Calculated properties

Within r2SCAN+rVV10, the band of the bend of CH bonded to two C and Ir (mixed with the rock of CH2 bonded to two C; the 8th highest in wavenumber of 8 such; one mode per cell) at the reacting site after the step O-H* + Ir(EtCp)(cod) → O-Ir(cod)* + EtCpH (cod = 1,5-cyclooctadiene) on OH-terminated α-cristobalite SiO2(101) with 4.9 single Si-OH groups per nm² (in-plane cell area of 1.6 nm²) (remark: such values missed their lab check in r2SCAN+rVV10; the product may have lower forms) is found to have a harmonic normal-mode frequency of 837 1/cm.